Simulation summary

tetragonal Sr$_3$ZnS$_4$ in P4/mmm, tetragonal by HSE06 → calculated smallest direct gap 2.548 eV
Ta4VCr5 in P4/mmm by r2SCAN+rVV10 → density of states within about 0.2 eV of the Fermi energy 0.995 states/eV per atom
Sr4Hg5La in P4/mmm by r²SCAN → atomic volume 31 A^3/atom
triclinic Cd$_2$SnPbAs$_2$Sb$_2$ in P1, triclinic by r²SCAN → atomic volume 32 A^3/atom
orthorhombic AgSn$_4$ in Ccce, orthorhombic by r²SCAN → lowest zone-centre optic mode frequency (negative when imaginary) 24.84 1/cm
monoclinic Au$_8$In$_2$Sb in C2/m, monoclinic by PBEsol → density of states within about 0.4 eV of the Fermi energy 0.326 states/eV per atom
monoclinic PdS$_2$O$_5$ in C2/c, monoclinic, +1.2% equibiaxial strain in (010) by GW (G0W0@PBEsol) → calculated smallest direct gap 2.523 eV
orthorhombic La$_3$Co$_2$O$_7$ in Cmcm, orthorhombic by r²SCAN → maximum atom-resolved spin moment 2.270 Bohr magnetons
tetragonal W$_2$CoPd$_4$Cu in P4/mmm, tetragonal by PBEsol → density of states within about 0.2 eV of the Fermi energy 1.362 states/eV per atom, spin polarisation of the electronic states near the Fermi level 14.30 %, maximum atom-resolved spin moment 0.903 Bohr magnetons
ZnO in Pm-3m by SevenNet-0 (machine-learned potential) → formation energy -0.8 eV atom⁻¹; vs lab value: ZnO (wurtzite, P63mc): formation enthalpy -350.5 kJ/mol (298.15 K)
tetragonal BaCu$_2$O$_2$ in I4$_1$/amd, tetragonal, uniaxial strain ε = +1% along [100] by PBEsol → calculated smallest direct gap 1.257 eV
monoclinic SnAu$_2$SbBi$_2$ in Cm, monoclinic, P = 2 GPa by PET-OMAD-S (machine-learned potential) (remark: doubtful) → atomic volume 26 A^3/atom
Fe2AsI in R3m, at 6 GPa by LDA → calculated energy band gap 0.0 eV
Mg2SnSiN4 in I-4, -2% uniaxial strain along [001] by HSE06@PBE → calculated energy band gap 3.4 eV
orthorhombic K$_2$SnAs$_2$ in Ibam, orthorhombic by HSE06 → maximum first-shell K–neighbour separation r$_{max}$ 4.157 Å
monoclinic LuMnOTe$_2$ in C2/m, monoclinic by PET-OMat-S (machine-learned potential) (remark: without LO-TO splitting) → highest-frequency Γ mode without LO–TO splitting 457 1/cm
HgAg5Zn2 in I4/mmm by LDA (VWN) → calculated energy band gap 0.0 eV
stannite-type Cu$_2$CdSnTe$_4$, uniaxial strain ε = +1.5% along [100] by r²SCAN → E$_{strain}$ 0.726 meV atom⁻¹, uniaxial tensile stress (negative in compression) 0.541 GPa
Ag5Al3 in P3m1 by HISS → atomic volume 17 A^3/atom
hexagonal Ti$_4$GaC$_3$ in P6$_3$/mmc, hexagonal, +1% equibiaxial strain in (0001) by PBEsol → atomic volume 12 A^3/atom
rhombohedral RhCo in R-3m, rhombohedral by r²SCAN (remark: doubtful: it includes the strain energy of another functional's geometry) → energy per atom referenced to the C2/m structure -7.48 meV atom⁻¹
cubic Li$_2$CuIn in F-43m, cubic by PBEsol → lowest zone-centre optic mode frequency (negative when imaginary) 140.3 1/cm
monoclinic Ca$_2$Au$_2$Cu$_3$ in C2/m, monoclinic by r²SCAN → ρ$_{calc}$ 8.362 g/cm³, mean nearest-neighbour (NN) spacing 2.671 Å, a 10.04 Å, unit-cell parameter b 4.397 Å, lattice constant c 6.430 Å, β angle of the conventional unit cell 111.6 deg
tetragonal rutile SnO$_2$ by PBEsol → Debye temperature (elastic) 517.6 K; vs lab value: Debye temperature 563 K (rutile)
MgCdTe2 in Amm2, +1% uniaxial strain along [010] by HSE06 → a 4.654 Å, unit-cell parameter b 9.415 Å, lattice constant c 12.92 Å, ρ$_{calc}$ 4.597 g/cm³, mean nearest-neighbour (NN) spacing 2.816 Å, shortest Te–X distance (X in the first shell) 2.801 Å
tetragonal CdZrN$_2$ in I4$_1$/amd, tetragonal by r²SCAN → lowest zone-centre optic mode frequency (negative when imaginary) -51.31 1/cm
Rb2PdSSe in Cm by HSE06 → formation energy -1.0 eV atom⁻¹
tetragonal Cu$_2$GePbP$_4$ in I-4, tetragonal by HSE06 → calculated energy band gap 0.0 eV
monoclinic MnHgF$_2$ in C2/m, monoclinic by PBEsol+U → maximum atom-resolved spin moment 4.694 Bohr magnetons
monoclinic Mg$_3$Y$_2$Lu$_2$Co$_2$ in Pm, monoclinic by r²SCAN → density of states within about 0.4 eV of the Fermi energy 0.818 states/eV per atom, relative energy vs. P2/m ordering -7.243 meV atom⁻¹
InAlTe2 in I-42d by PBEsol (remark: without LO-TO splitting) → highest-frequency Γ mode without LO–TO splitting 326 1/cm
Cs2MgGe in Cmcm by PBEsol → formation energy -0.1 eV atom⁻¹